- InGa5PAs5 (Cm), +3% biaxial strain in the (010) plane: GFN1-xTB (tight binding) cell volume per atom 24.9 Å³ per atom
- W2Se3S (Cm, no. 8), (100)-plane biaxial strain: +3%: DFT (LDA) cell volume per atom 19.7 Å³ per atom
- Cd2SnZnO4 (Pm, no. 6): PBE+D3(BJ) cell volume per atom 15.1 Å³ per atom
- K2SrH2Br2 (P4/mmm), at 4 GPa: PBE+D3(BJ) cell volume per atom 25.7 Å³ per atom